DFT results

non-crystalline germanium-silicon-arsenic-selenium (18 at.% Ge, 13 at.% Si, 27 at.% As and 42 at.% Se); a learned potential; density 4.061 g/cm³; number density 34.88 atoms/nm³; mean coordination 2.886
non-crystalline Hf24.4Al6.5Zr3.4O65.6; r2SCAN+rVV10 (remark: a learned potential made the glass); density 8.081 g/cm³; Young's modulus 150 GPa; mean coordination of the cations 6.13; mean bond length 2.066 Å; formation energy -3.63 eV/atom
amorphous As46S44.8Se9.2; a learned potential; density 3.339 g/cm³; number density 35.85 atoms/nm³; mean coordination 2.464
non-crystalline germanium-silicon-tellurium-selenium (27 at.% Ge, 5 at.% Si, 21 at.% Te and 47 at.% Se); r2SCAN+rVV10 (remark: a learned potential made the glass); density 4.384 g/cm³; Young's modulus 16.7 GPa; mean coordination 2.64; mean bond length 2.446 Å; formation energy -0.158 eV/atom
non-crystalline Ti12.1Zr10.8Ta8.9O68.2; r2SCAN+rVV10 (remark: a learned potential made the glass); density 5.689 g/cm³; Young's modulus 109 GPa; mean coordination of the cations 5.98; mean bond length 2.024 Å; formation energy -3.32 eV/atom
amorphous iron-zirconium-phosphorus (62 at.% Fe, 20 at.% Zr and 18 at.% P); r²SCAN (remark: a learned potential made the glass); density 6.910 g/cm³; mean coordination 12.0; mean bond length 2.695 Å; formation energy -0.292 eV/atom
non-crystalline Al24.3Hf9.4Mg5.5O60.8; r2SCAN+rVV10 (remark: a learned potential made the glass); density 5.061 g/cm³; Young's modulus 145 GPa; mean coordination of the cations 5.07; mean bond length 1.933 Å; formation energy -3.32 eV/atom
non-crystalline Al31.6Nb6O62.4; r2SCAN+rVV10 (remark: a learned potential made the glass); density 3.664 g/cm³; Young's modulus 158 GPa; mean coordination of the cations 4.90; mean bond length 1.853 Å; formation energy -3.15 eV/atom